Simulation summary

Within r²SCAN, La2Ir4SnGe3 in P-4m2 is found to have a mean interband ε2 from 800 to 2500 nm of 31.
Within r²SCAN, ordered V₃W₀.₅Mo₁.₅ in P2₁/m is found to have a volume of 14.2 Å³/atom.
Zr5Pb3Si in P63/mcm was studied in r²SCAN, where its shear modulus equals 71.4 GPa, its Young's modulus equals 176 GPa, its Poisson ratio equals 0.23, its density equals 9.26 g/cm³, its hydrostatic bulk modulus equals 109 GPa and its universal anisotropy index equals 0.01.
Within HSE, AmSe₂Br₂ in C2/m is found to have a theoretical band gap of 0.00 eV.